At the DFT-PBEsol level, the potassium sodium indium arsenide KNaIn$_2$As$_2$ (Cm) (m/n superlattice, m = 1, n = 1) shows a formation enthalpy of -0.4 eV atom⁻¹. At the BEEF-vdW level, the In-Au-Bi compound InAu$_2$Bi (Amm2) shows a density of states within about 0.4 eV of the Fermi energy of 0.418 states/eV per atom.